Computed values

PBE0-D3(BJ) predicts that gaseous IrF3 has a d_min(Ir-F), central atom to ligand of 1.830 Å, an upper end of the range of central Ir to ligand F distances of 1.843 Å, an IAO net atomic charge on the central iridium atom of 1.41 e and an atoms-in-molecules (AIM) charge of the central Ir atom of 1.62 e.